Task: estimate the r2SCAN+rVV10 result for a film of NbSi2(0001) [P6222] on CaO2H2(0001) [P-3m1].
Answer: minimum distance across the interface d_min 2.21 Å and dipole potential step across the interface 2.81 eV

Task: estimate the r2SCAN with HSE06 band edges result for the interface between Sb and In2AsP(001) (remark: this method failed a lab check: a barrier's change between two contacts on one III–V crystal; this method failed a lab check: a barrier's change between two nitrides or other such compounds on Si or Ge).
Answer: electron injection barrier 0.152 eV and hole injection barrier 0.599 eV

Task: estimate the r2SCAN+rVV10 result for a film of Sb2AsS2(20-1) [C2/m] on GaAs(110) [F-43m].
Answer: interface separation energy 0.327 J m⁻², minimum distance across the interface d_min 3.28 Å and dipole potential step across the interface 0.292 eV

Q: What does r2SCAN+rVV10 give for a film of SmSI(0001) [R-3m] on CuGaS2(110) [I-42d]?
A: The interface separation energy is 0.206 J m⁻², the minimum distance across the interface d_min is 3.59 Å and the dipole potential step across the interface is -0.184 eV.